Within binary-encounter-Bethe (BEB) theory on G0W0 levels//ωB97X-D3(BJ), gaseous Rh(EtCp)(CO) (name: carbonyl(ethylcyclopentadienyl)rhodium) (remark: not checked against measurements; a ground state's spin is unsure) is found to have a total cross section for ionization by electron impact at 8 eV of 0.345 Å², a total cross section for ionization by electron impact at 10 eV of 1.43 Å², a total cross section for ionization by electron impact at 12 eV of 2.97 Å², a total cross section for ionization by electron impact at 15 eV of 5.88 Å², a total cross section for ionization by electron impact at 20 eV of 11.7 Å² and a total cross section for ionization by electron impact at 30 eV of 20.1 Å².

Within binary-encounter-Bethe (BEB) theory on G0W0 levels//ωB97X-D3(BJ), gaseous Hf(OiPr) (name: isopropoxohafnium) (remark: not checked against measurements) is found to have a total cross section for ionization by electron impact at 8 eV of 1.32 Å², a total cross section for ionization by electron impact at 10 eV of 2.82 Å², a total cross section for ionization by electron impact at 12 eV of 4.14 Å², a total cross section for ionization by electron impact at 15 eV of 6.17 Å², a total cross section for ionization by electron impact at 20 eV of 9.66 Å² and a total cross section for ionization by electron impact at 30 eV of 14.0 Å².